{"formula": "(110)-oriented monoclinic Pt8Si2B surface", "sg": "C2/m, monoclinic", "xc": "DFT (r2SCAN)", "surface energy γ [J/m2]": 1.77}
{"formula": "Hf3TiO8", "sg": "I-42m", "case": "(105) surface", "xc": "r2SCAN+rVV10", "surface energy γ [J/m2]": 1.77}
{"formula": "(211)-oriented orthorhombic KSiH3 surface", "sg": "Pnma, orthorhombic", "xc": "r2SCAN+rVV10", "surface energy γ [J/m2]": 0.27}
{"formula": "(111)-oriented pyrochlore-type Zr2La2O7 surface", "xc": "DFT (r2SCAN)", "remark": "may be polar", "surface energy γ [J/m2]": 1.49}
{"formula": "(30-1)-oriented monoclinic Mg2Ge2AsP3 surface", "sg": "C2, monoclinic", "xc": "DFT (r2SCAN)", "surface energy γ [J/m2]": 0.79}
{"formula": "(210)-oriented cubic RhRaP surface", "sg": "P213, cubic", "xc": "DFT (r2SCAN)", "surface energy γ [J/m2]": 0.78}
{"formula": "(11-1)-oriented monoclinic LaYO4 surface", "sg": "P21/m, monoclinic", "xc": "DFT (r2SCAN)", "surface energy γ [J/m2]": 0.78}
{"formula": "DyFe2Si2", "sg": "I4/mmm", "case": "(103) surface", "xc": "DFT (r2SCAN)", "surface energy γ [J/m2]": 1.65}
{"formula": "(11-22)-oriented hexagonal Al3Ta5C surface", "sg": "P63/mcm, hexagonal", "xc": "DFT (r2SCAN)", "surface energy γ [J/m2]": 2.58}
{"formula": "(201)-oriented monoclinic CaNb2O21P6 surface", "sg": "C2/m, monoclinic", "xc": "DFT (r2SCAN)", "remark": "may be polar", "surface energy γ [J/m2]": 1.04}
{"formula": "HfBe2", "sg": "P6/mmm", "case": "(0001) surface", "xc": "DFT (PBEsol)", "surface energy γ [J/m2]": 2.54}
{"formula": "(010)-oriented double perovskite WCdSr2O6 surface", "sg": "P21/c, monoclinic", "xc": "DFT (r2SCAN)", "surface energy γ [J/m2]": 1.02}
{"formula": "ThMn2Co3", "sg": "P6/mmm", "case": "(11-22) surface", "xc": "DFT (r2SCAN)", "surface energy γ [J/m2]": 1.90}
{"formula": "(101)-oriented monoclinic Ga4Y2Ba6O15 surface", "sg": "P2/c, monoclinic", "xc": "DFT (r2SCAN)", "remark": "perhaps lowered by a distortion", "surface energy γ [J/m2]": 0.92}
{"formula": "CsHoTe2", "sg": "P63/mmc", "case": "(0001) surface", "xc": "r2SCAN+rVV10", "surface energy γ [J/m2]": 0.47}
{"formula": "(10-17)-oriented rhombohedral CuBa2O2Cl surface", "sg": "R-3m, rhombohedral", "xc": "DFT (r2SCAN)", "surface energy γ [J/m2]": 0.47}